Relaxed structures from a DFT study of a neutral Al atom on Si's site in clean Si(001)-2×1, with its top layer of Ge

They can include metastable forms and reference structures, such as a clean host or a free molecule. Learned potentials proposed many of the starting structures, and made any amorphous part.

A slab (AlGe16H32Si207), relaxed in r2SCAN+rVV10 with the first 64 atoms held:
256
Lattice="15.3748 0 0 0 15.3748 0 0 0 32.5" pbc="T T F"
H 1.133 1.922 6
H 2.711 1.922 6
H 4.977 1.922 6
H 6.554 1.922 6
H 8.82 1.922 6
H 10.398 1.922 6
H 12.664 1.922 6
H 14.242 1.922 6
H 1.133 5.766 6
H 2.711 5.766 6
H 4.977 5.766 6
H 6.554 5.766 6
H 8.82 5.766 6
H 10.398 5.766 6
H 12.664 5.766 6
H 14.242 5.766 6
H 1.133 9.609 6
H 2.711 9.609 6
H 4.977 9.609 6
H 6.554 9.609 6
H 8.82 9.609 6
H 10.398 9.609 6
H 12.664 9.609 6
H 14.242 9.609 6
H 1.133 13.453 6
H 2.711 13.453 6
H 4.977 13.453 6
H 6.554 13.453 6
H 8.82 13.453 6
H 10.398 13.453 6
H 12.664 13.453 6
H 14.242 13.453 6
Si 0 1.922 6.968
Si 3.844 1.922 6.968
Si 7.687 1.922 6.968
Si 11.531 1.922 6.968
Si 0 5.766 6.968
Si 3.844 5.766 6.968
Si 7.687 5.766 6.968
Si 11.531 5.766 6.968
Si 0 9.609 6.968
Si 3.844 9.609 6.968
Si 7.687 9.609 6.968
Si 11.531 9.609 6.968
Si 0 13.453 6.968
Si 3.844 13.453 6.968
Si 7.687 13.453 6.968
Si 11.531 13.453 6.968
Si 0 0 8.327
Si 3.844 0 8.327
Si 7.687 0 8.327
Si 11.531 0 8.327
Si 0 3.844 8.327
Si 3.844 3.844 8.327
Si 7.687 3.844 8.327
Si 11.531 3.844 8.327
Si 0 7.687 8.327
Si 3.844 7.687 8.327
Si 7.687 7.687 8.327
Si 11.531 7.687 8.327
Si 0 11.531 8.327
Si 3.844 11.531 8.327
Si 7.687 11.531 8.327
Si 11.531 11.531 8.327
Si 1.922 0.001 9.683
Si 5.765 0.002 9.689
Si 13.453 -0.001 9.689
Si 1.923 3.846 9.684
Si 5.76 3.841 9.681
Si 9.617 3.837 9.675
Si 13.453 3.845 9.689
Si 1.922 7.688 9.684
Si 5.766 7.689 9.692
Si 9.608 7.686 9.687
Si 13.452 7.687 9.69
Si 1.922 11.53 9.683
Si 5.758 11.538 9.68
Si 9.615 11.534 9.676
Si 13.452 11.528 9.689
Si 9.61 15.373 9.684
Si 1.923 1.923 11.04
Si 9.609 1.921 11.042
Si 13.453 1.922 11.05
Si 9.608 5.749 11.032
Si 1.926 5.767 11.044
Si 5.769 5.755 11.043
Si 1.924 9.61 11.043
Si 5.767 9.626 11.041
Si 9.606 9.62 11.034
Si 1.922 13.453 11.04
Si 9.608 13.451 11.043
Si 13.452 13.451 11.05
Si 5.768 1.924 11.052
Si 13.451 5.765 11.054
Si 13.448 9.608 11.054
Si 5.767 13.454 11.051
Si 0.007 1.923 12.404
Si 3.839 1.925 12.405
Si 7.695 1.91 12.41
Si 11.526 1.922 12.405
Si 7.695 5.717 12.374
Si 0.006 5.767 12.405
Si 3.845 5.772 12.407
Si 11.52 5.77 12.407
Si 0.005 9.607 12.405
Si 3.842 9.607 12.406
Si 11.518 9.603 12.408
Si 7.689 9.656 12.374
Si 0.006 13.452 12.405
Si 3.839 13.454 12.405
Si 7.693 13.464 12.411
Si 11.525 13.451 12.406
Si 0.014 0 13.763
Si 3.84 0.002 13.764
Si 7.702 0 13.768
Si 11.526 -0.001 13.764
Si 0.007 3.845 13.765
Si 3.834 3.848 13.764
Si 7.696 3.831 13.753
Si 11.518 3.846 13.764
Si 0.014 7.687 13.768
Si 3.822 7.69 13.78
Al 7.709 7.687 13.775
Si 11.54 7.686 13.782
Si 0.006 11.529 13.765
Si 3.833 11.53 13.764
Si 7.694 11.542 13.753
Si 11.517 11.527 13.765
Si 1.928 0.001 15.143
Si 5.771 0.002 15.106
Si 9.616 -0.002 15.146
Si 13.459 0 15.104
Si 1.92 3.845 15.142
Si 9.604 3.848 15.143
Si 13.449 3.844 15.103
Si 5.766 3.851 15.103
Si 1.915 7.688 15.142
Si 5.718 7.692 15.137
Si 13.47 7.687 15.102
Si 1.919 11.531 15.142
Si 5.764 11.527 15.103
Si 9.602 11.523 15.142
Si 13.448 11.529 15.104
Si 9.669 7.683 15.187
Si 1.924 1.923 16.51
Si 5.767 1.927 16.452
Si 9.613 1.924 16.508
Si 13.455 1.922 16.455
Si 1.925 5.766 16.512
Si 5.753 5.769 16.463
Si 9.633 5.763 16.526
Si 13.455 5.765 16.457
Si 1.924 9.61 16.512
Si 5.75 9.61 16.467
Si 9.631 9.608 16.524
Si 13.454 9.609 16.458
Si 9.612 13.447 16.507
Si 1.923 13.453 16.509
Si 5.766 13.451 16.452
Si 13.454 13.452 16.454
Si 3.874 1.924 17.842
Si 7.662 1.923 17.839
Si 11.563 1.922 17.843
Si 15.349 1.921 17.841
Si 7.662 5.769 17.832
Si 15.349 5.765 17.841
Si 7.662 9.606 17.833
Si 15.348 9.611 17.842
Si 3.874 13.453 17.842
Si 7.66 13.452 17.838
Si 11.562 13.451 17.842
Si 15.347 13.455 17.841
Si 11.572 5.749 17.858
Si 3.869 5.754 17.854
Si 3.866 9.624 17.856
Si 11.569 9.622 17.857
Si 3.87 0 19.198
Si 7.623 0 19.197
Si 11.559 -0.001 19.198
Si 15.31 0 19.201
Si 3.907 3.837 19.212
Si 7.666 3.848 19.193
Si 11.611 3.834 19.215
Si 15.352 3.843 19.201
Si 3.872 7.688 19.197
Si 7.624 7.687 19.196
Si 11.56 7.686 19.198
Si 15.31 7.688 19.2
Si 3.907 11.54 19.213
Si 7.666 11.527 19.193
Si 11.61 11.539 19.214
Si 15.352 11.534 19.201
Si 1.899 0.001 20.465
Si 9.587 -0.001 20.462
Si 1.944 3.841 20.472
Si 9.636 3.844 20.462
Si 1.9 7.688 20.464
Si 9.587 7.686 20.462
Si 1.944 11.539 20.473
Si 9.636 11.531 20.462
Si 5.741 0 20.646
Si 5.799 3.843 20.647
Si 5.742 7.687 20.645
Si 13.428 7.687 20.648
Si 5.798 11.532 20.647
Si 13.428 -0.001 20.65
Si 13.49 3.837 20.66
Si 13.489 11.536 20.659
Si 1.921 1.919 21.811
Si 9.612 1.922 21.802
Si 1.924 5.767 21.807
Si 9.613 5.765 21.804
Si 1.924 9.611 21.805
Si 9.613 9.609 21.802
Si 1.921 13.46 21.814
Si 9.612 13.453 21.804
Si 5.77 1.922 22.038
Si 13.46 1.916 22.049
Si 5.769 5.766 22.037
Si 13.457 5.765 22.041
Si 5.77 9.609 22.037
Si 13.457 9.608 22.042
Si 5.77 13.453 22.038
Si 13.46 13.457 22.048
Si 0.082 1.789 23.318
Si 7.769 1.795 23.304
Si 3.771 2.047 23.305
Si 11.454 2.048 23.305
Si 3.772 5.634 23.306
Si 11.457 5.634 23.307
Si 0.081 5.896 23.309
Si 7.767 5.897 23.306
Si 0.081 9.479 23.309
Si 7.769 9.482 23.304
Si 3.77 9.735 23.303
Si 11.456 9.736 23.304
Si 3.772 13.322 23.307
Si 11.456 13.323 23.307
Si 0.081 13.587 23.319
Si 7.768 13.583 23.307
Ge 0.942 3.844 24.12
Ge 8.629 3.847 24.117
Ge 2.911 7.685 24.117
Ge 10.595 7.685 24.117
Ge 0.943 11.531 24.12
Ge 8.629 11.532 24.117
Ge 2.913 15.372 24.122
Ge 10.592 15.373 24.117
Ge 0.536 0 24.931
Ge 8.214 0.002 24.915
Ge 3.323 3.841 24.914
Ge 11.009 3.841 24.916
Ge 0.532 7.687 24.919
Ge 8.216 7.69 24.915
Ge 3.323 11.528 24.915
Ge 11.009 11.529 24.915

A slab (AlGe16H32Si207, net moment 1 μB), relaxed in r2SCAN+rVV10 with the first 64 atoms held:
256
Lattice="15.3748 0 0 0 15.3748 0 0 0 32.5" pbc="T T F"
H 1.133 1.922 6
H 2.711 1.922 6
H 4.977 1.922 6
H 6.554 1.922 6
H 8.82 1.922 6
H 10.398 1.922 6
H 12.664 1.922 6
H 14.242 1.922 6
H 1.133 5.766 6
H 2.711 5.766 6
H 4.977 5.766 6
H 6.554 5.766 6
H 8.82 5.766 6
H 10.398 5.766 6
H 12.664 5.766 6
H 14.242 5.766 6
H 1.133 9.609 6
H 2.711 9.609 6
H 4.977 9.609 6
H 6.554 9.609 6
H 8.82 9.609 6
H 10.398 9.609 6
H 12.664 9.609 6
H 14.242 9.609 6
H 1.133 13.453 6
H 2.711 13.453 6
H 4.977 13.453 6
H 6.554 13.453 6
H 8.82 13.453 6
H 10.398 13.453 6
H 12.664 13.453 6
H 14.242 13.453 6
Si 0 1.922 6.968
Si 3.844 1.922 6.968
Si 7.687 1.922 6.968
Si 11.531 1.922 6.968
Si 0 5.766 6.968
Si 3.844 5.766 6.968
Si 7.687 5.766 6.968
Si 11.531 5.766 6.968
Si 0 9.609 6.968
Si 3.844 9.609 6.968
Si 7.687 9.609 6.968
Si 11.531 9.609 6.968
Si 0 13.453 6.968
Si 3.844 13.453 6.968
Si 7.687 13.453 6.968
Si 11.531 13.453 6.968
Si 0 0 8.327
Si 3.844 0 8.327
Si 7.687 0 8.327
Si 11.531 0 8.327
Si 0 3.844 8.327
Si 3.844 3.844 8.327
Si 7.687 3.844 8.327
Si 11.531 3.844 8.327
Si 0 7.687 8.327
Si 3.844 7.687 8.327
Si 7.687 7.687 8.327
Si 11.531 7.687 8.327
Si 0 11.531 8.327
Si 3.844 11.531 8.327
Si 7.687 11.531 8.327
Si 11.531 11.531 8.327
Si 1.922 0 9.682
Si 5.766 0 9.687
Si 9.609 0 9.681
Si 13.453 0 9.687
Si 1.922 3.845 9.681
Si 5.766 3.844 9.686
Si 9.609 3.844 9.681
Si 13.453 3.844 9.686
Si 1.922 7.687 9.682
Si 5.766 7.687 9.687
Si 9.609 7.687 9.682
Si 13.453 7.687 9.687
Si 1.922 11.533 9.683
Si 5.766 11.531 9.687
Si 9.609 11.531 9.682
Si 13.452 11.531 9.687
Si 1.923 1.923 11.036
Si 5.767 1.922 11.046
Si 9.609 1.922 11.037
Si 13.452 1.922 11.046
Si 1.922 5.765 11.039
Si 5.766 5.765 11.048
Si 9.609 5.765 11.038
Si 13.452 5.765 11.048
Si 1.922 9.609 11.037
Si 5.766 9.609 11.047
Si 9.609 9.609 11.037
Si 13.452 9.609 11.047
Si 1.922 13.455 11.041
Si 5.767 13.453 11.048
Si 9.609 13.453 11.038
Si 13.451 13.452 11.048
Si 0.006 1.922 12.398
Si 3.839 1.923 12.398
Si 7.694 1.922 12.4
Si 11.524 1.924 12.4
Si 0.005 5.764 12.403
Si 3.839 5.764 12.403
Si 7.694 5.764 12.402
Si 11.524 5.765 12.402
Si 0.006 9.608 12.4
Si 3.839 9.609 12.4
Si 7.694 9.608 12.401
Si 11.525 9.61 12.401
Si 0.003 13.454 12.402
Si 3.841 13.453 12.404
Si 7.694 13.453 12.403
Si 11.523 13.454 12.402
Si 0 0.004 13.759
Si 3.836 0.004 13.759
Si 7.694 0.002 13.761
Si 11.515 0.003 13.76
Si 0.011 3.84 13.76
Si 3.84 3.841 13.761
Si 7.7 3.842 13.762
Si 11.523 3.844 13.762
Si 0.004 7.686 13.76
Si 3.833 7.688 13.759
Si 7.694 7.686 13.761
Si 11.517 7.688 13.76
Si 0.014 11.53 13.758
Si 3.84 11.529 13.761
Si 7.701 11.529 13.76
Si 11.524 11.532 13.76
Si 5.766 0.006 15.103
Si 9.604 0.006 15.142
Si 13.442 0.015 15.102
Si 1.925 3.837 15.136
Si 5.771 3.841 15.103
Si 9.612 3.844 15.143
Si 13.455 3.844 15.101
Si 1.918 7.683 15.135
Si 5.762 7.685 15.102
Si 9.605 7.687 15.141
Si 13.446 7.69 15.1
Si 1.928 11.526 15.137
Si 5.772 11.527 15.101
Si 9.613 11.53 15.141
Si 13.458 11.536 15.096
Si 1.917 15.37 15.127
Si 13.452 5.766 16.448
Si 13.452 9.615 16.448
Si 5.766 13.453 16.444
Si 13.459 13.463 16.44
Si 1.917 1.909 16.497
Si 5.773 1.925 16.464
Si 9.605 1.926 16.516
Si 13.433 1.933 16.468
Si 1.923 5.76 16.5
Si 5.765 5.763 16.451
Si 9.606 5.766 16.51
Si 1.925 9.602 16.503
Si 5.772 9.605 16.456
Si 9.61 9.608 16.509
Si 1.928 13.452 16.497
Si 9.61 13.456 16.502
Si 3.865 1.896 17.829
Si 15.342 1.918 17.83
Si 3.869 5.748 17.834
Si 7.655 5.763 17.842
Si 11.561 5.771 17.836
Si 15.348 5.764 17.83
Si 3.875 9.589 17.836
Si 7.665 9.6 17.85
Si 11.561 9.618 17.839
Si 15.346 9.611 17.83
Si 3.875 13.442 17.833
Si 7.657 13.454 17.83
Si 11.568 13.473 17.822
Si 15.354 13.46 17.825
Si 7.667 1.933 17.863
Si 11.538 1.946 17.872
Si 11.591 0.004 19.205
Si 15.35 0 19.194
Si 3.853 3.812 19.179
Si 15.304 3.839 19.182
Si 7.617 3.863 19.228
Si 11.518 3.884 19.239
Si 3.918 7.665 19.196
Si 7.666 7.674 19.213
Si 11.604 7.691 19.191
Si 15.354 7.688 19.187
Si 3.876 11.515 19.185
Si 7.625 11.535 19.19
Si 15.325 11.54 19.178
Si 11.569 11.558 19.178
Si 3.914 15.356 19.201
Si 7.66 15.367 19.2
Si 9.6 11.591 20.439
Si 9.626 0.022 20.471
Si 1.887 3.827 20.451
Si 1.948 7.68 20.454
Si 9.653 7.707 20.464
Si 1.908 11.523 20.452
Si 1.946 15.368 20.461
Si 13.48 0.005 20.644
Si 5.705 3.81 20.634
Si 13.428 3.843 20.632
Si 9.552 3.952 20.551
Si 13.485 7.685 20.638
Si 5.742 11.501 20.635
Si 13.445 11.555 20.617
Si 5.79 7.637 20.656
Si 5.796 15.347 20.656
Si 9.613 9.659 21.729
Si 1.921 1.913 21.806
Si 9.599 1.961 21.782
Si 1.897 5.751 21.781
Si 1.941 9.602 21.796
Si 1.927 13.442 21.793
Si 9.605 13.48 21.838
Si 5.773 1.893 22.044
Si 13.452 1.931 22.029
Si 5.72 5.701 22.038
Si 13.503 5.756 22.028
Si 9.607 5.912 21.965
Si 5.78 9.573 22.019
Si 13.508 9.631 21.991
Si 5.768 13.409 22.039
Si 13.463 13.457 22.036
Si 7.816 9.6 23.222
Si 11.491 9.64 23.193
Si 3.77 1.77 23.31
Si 11.436 1.841 23.262
Si 7.798 1.904 23.293
Si 0.071 2.05 23.307
Si 0.093 5.625 23.306
Si 11.554 5.817 23.332
Si 3.725 5.861 23.264
Si 3.787 9.454 23.3
Si 0.1 9.743 23.299
Si 7.74 13.174 23.345
Si 0.088 13.321 23.297
Si 3.766 13.553 23.297
Si 11.474 13.63 23.324
Al 7.616 5.297 23.539
Ge 0.94 0 24.111
Ge 2.892 3.817 24.114
Ge 8.44 7.485 24.126
Ge 0.946 7.684 24.104
Ge 2.914 11.5 24.112
Ge 10.561 11.607 24.129
Ge 8.641 15.213 24.079
Ge 10.541 3.833 24.176
Ge 10.859 7.757 24.507
Ge 11.002 0.054 24.9
Ge 0.518 3.834 24.924
Ge 3.322 7.65 24.893
Ge 8.193 11.357 24.918
Ge 0.535 11.53 24.916
Ge 3.316 15.348 24.911
Ge 8.271 3.5 25.107

A slab (AlGe16H32Si207, net moment 1 μB), relaxed in r2SCAN+rVV10 with the first 64 atoms held:
256
Lattice="15.3748 0 0 0 15.3748 0 0 0 32.5" pbc="T T F"
H 1.133 1.922 6
H 2.711 1.922 6
H 4.977 1.922 6
H 6.554 1.922 6
H 8.82 1.922 6
H 10.398 1.922 6
H 12.664 1.922 6
H 14.242 1.922 6
H 1.133 5.766 6
H 2.711 5.766 6
H 4.977 5.766 6
H 6.554 5.766 6
H 8.82 5.766 6
H 10.398 5.766 6
H 12.664 5.766 6
H 14.242 5.766 6
H 1.133 9.609 6
H 2.711 9.609 6
H 4.977 9.609 6
H 6.554 9.609 6
H 8.82 9.609 6
H 10.398 9.609 6
H 12.664 9.609 6
H 14.242 9.609 6
H 1.133 13.453 6
H 2.711 13.453 6
H 4.977 13.453 6
H 6.554 13.453 6
H 8.82 13.453 6
H 10.398 13.453 6
H 12.664 13.453 6
H 14.242 13.453 6
Si 0 1.922 6.968
Si 3.844 1.922 6.968
Si 7.687 1.922 6.968
Si 11.531 1.922 6.968
Si 0 5.766 6.968
Si 3.844 5.766 6.968
Si 7.687 5.766 6.968
Si 11.531 5.766 6.968
Si 0 9.609 6.968
Si 3.844 9.609 6.968
Si 7.687 9.609 6.968
Si 11.531 9.609 6.968
Si 0 13.453 6.968
Si 3.844 13.453 6.968
Si 7.687 13.453 6.968
Si 11.531 13.453 6.968
Si 0 0 8.327
Si 3.844 0 8.327
Si 7.687 0 8.327
Si 11.531 0 8.327
Si 0 3.844 8.327
Si 3.844 3.844 8.327
Si 7.687 3.844 8.327
Si 11.531 3.844 8.327
Si 0 7.687 8.327
Si 3.844 7.687 8.327
Si 7.687 7.687 8.327
Si 11.531 7.687 8.327
Si 0 11.531 8.327
Si 3.844 11.531 8.327
Si 7.687 11.531 8.327
Si 11.531 11.531 8.327
Si 1.922 0 9.683
Si 5.766 0.001 9.686
Si 9.609 0 9.682
Si 13.453 0.002 9.686
Si 1.922 3.844 9.682
Si 5.766 3.844 9.687
Si 9.609 3.844 9.682
Si 13.453 3.844 9.687
Si 1.922 7.687 9.682
Si 5.766 7.687 9.686
Si 9.609 7.687 9.682
Si 13.453 7.687 9.687
Si 1.922 11.531 9.682
Si 5.765 11.531 9.687
Si 9.609 11.531 9.682
Si 13.453 11.53 9.686
Si 1.922 1.922 11.038
Si 5.766 1.922 11.047
Si 9.609 1.922 11.038
Si 13.453 1.923 11.048
Si 1.922 5.766 11.039
Si 5.766 5.766 11.048
Si 9.609 5.766 11.039
Si 13.453 5.766 11.048
Si 1.923 9.609 11.039
Si 5.766 9.608 11.046
Si 9.609 9.609 11.037
Si 13.453 9.608 11.048
Si 1.922 13.452 11.04
Si 5.766 13.453 11.046
Si 9.609 13.453 11.038
Si 13.452 13.453 11.043
Si 0.006 1.922 12.402
Si 3.839 1.924 12.402
Si 7.693 1.923 12.401
Si 11.525 1.924 12.402
Si 0.005 5.766 12.402
Si 3.839 5.766 12.403
Si 7.693 5.765 12.403
Si 11.525 5.766 12.402
Si 0.005 9.607 12.401
Si 3.84 9.608 12.401
Si 7.693 9.607 12.401
Si 11.525 9.608 12.401
Si 0.001 13.452 12.399
Si 3.84 13.453 12.402
Si 7.692 13.453 12.401
Si 11.528 13.454 12.399
Si 0.003 -0.002 13.758
Si 3.833 0.001 13.76
Si 7.691 0 13.759
Si 11.52 0 13.758
Si 0.013 3.844 13.762
Si 3.84 3.845 13.762
Si 7.698 3.844 13.762
Si 11.524 3.846 13.763
Si 0.007 7.687 13.763
Si 3.833 7.688 13.763
Si 7.692 7.687 13.762
Si 11.518 7.688 13.762
Si 0.009 11.531 13.758
Si 3.842 11.53 13.759
Si 7.698 11.529 13.759
Si 11.527 11.532 13.758
Si 5.762 0.003 15.103
Si 9.605 -0.001 15.133
Si 13.448 0.004 15.101
Si 1.927 3.845 15.139
Si 5.771 3.845 15.106
Si 9.611 3.846 15.14
Si 13.457 3.846 15.102
Si 1.92 7.686 15.14
Si 5.763 7.687 15.106
Si 9.604 7.687 15.14
Si 13.448 7.688 15.102
Si 1.926 11.532 15.128
Si 5.772 11.528 15.106
Si 9.614 11.534 15.132
Si 13.454 11.526 15.103
Si 1.916 15.372 15.132
Si 13.452 13.453 16.446
Si 1.919 1.917 16.496
Si 5.765 1.923 16.458
Si 9.61 1.918 16.499
Si 13.453 1.926 16.457
Si 1.93 5.765 16.51
Si 5.765 5.766 16.459
Si 9.602 5.767 16.511
Si 13.455 5.767 16.454
Si 1.921 9.616 16.496
Si 5.766 9.606 16.462
Si 9.611 9.615 16.499
Si 13.453 9.605 16.462
Si 1.928 13.449 16.497
Si 5.766 13.453 16.453
Si 9.602 13.453 16.503
Si 3.86 1.917 17.831
Si 7.669 1.926 17.836
Si 11.553 1.927 17.839
Si 15.35 1.929 17.838
Si 11.557 5.768 17.835
Si 15.352 5.768 17.837
Si 3.861 9.608 17.835
Si 7.673 9.616 17.838
Si 11.551 9.607 17.843
Si 15.355 9.608 17.839
Si 3.873 13.448 17.838
Si 15.352 13.446 17.821
Si 7.656 13.453 17.845
Si 11.553 13.454 17.827
Si 3.876 5.765 17.851
Si 7.656 5.768 17.852
Si 7.652 0.007 19.201
Si 11.592 -0.001 19.189
Si 3.87 3.828 19.194
Si 7.614 3.837 19.204
Si 11.55 3.852 19.2
Si 15.322 3.852 19.202
Si 3.91 7.697 19.201
Si 7.655 7.7 19.203
Si 11.59 7.68 19.205
Si 15.373 7.686 19.2
Si 3.873 11.527 19.199
Si 7.615 11.532 19.209
Si 11.553 11.539 19.191
Si 15.319 11.534 19.192
Si 3.904 15.37 19.194
Si 15.358 15.366 19.173
Si 9.628 -0.001 20.461
Si 1.907 3.855 20.479
Si 9.579 3.87 20.477
Si 1.958 7.665 20.491
Si 9.626 7.686 20.48
Si 1.905 11.525 20.465
Si 9.586 11.54 20.463
Si 1.939 15.366 20.457
Si 5.734 3.822 20.633
Si 13.429 3.848 20.634
Si 5.789 7.732 20.631
Si 13.49 7.697 20.626
Si 13.43 11.54 20.626
Si 13.488 15.358 20.611
Si 5.735 11.533 20.667
Si 5.78 15.362 20.653
Si 1.912 1.915 21.785
Si 9.63 1.938 21.794
Si 1.926 9.604 21.807
Si 9.617 9.619 21.801
Si 1.922 13.449 21.803
Si 9.609 13.46 21.814
Si 1.905 5.753 21.871
Si 9.617 5.765 21.871
Si 5.712 1.916 22.016
Si 13.482 1.899 21.988
Si 13.473 5.781 22.017
Si 5.756 9.613 22.05
Si 13.467 9.623 22.009
Si 5.752 13.453 22.044
Si 13.465 13.454 22.025
Al 5.691 5.776 22.089
Si 3.72 1.842 23.308
Si 11.505 1.757 23.258
Si 7.736 1.93 23.251
Si 0.071 2.028 23.285
Si 0.04 5.617 23.329
Si 11.516 5.971 23.307
Si 3.75 9.492 23.333
Si 11.48 9.515 23.282
Si 0.074 9.729 23.284
Si 7.779 9.715 23.301
Si 0.078 13.309 23.305
Si 7.75 13.287 23.313
Si 3.758 13.607 23.318
Si 11.47 13.592 23.298
Si 7.749 5.751 23.381
Si 3.69 5.944 23.454
Ge 10.862 3.851 24.093
Ge 10.605 11.55 24.117
Ge 2.893 11.553 24.115
Ge 8.66 15.303 24.128
Ge 0.932 15.361 24.114
Ge 2.814 3.88 24.166
Ge 0.876 7.681 24.151
Ge 8.737 7.732 24.193
Ge 8.459 3.81 24.549
Ge 3.305 0.033 24.92
Ge 11.044 0.006 24.918
Ge 0.426 3.801 24.928
Ge 11.125 7.753 24.941
Ge 0.513 11.515 24.913
Ge 8.227 11.504 24.916
Ge 3.207 7.755 25.003
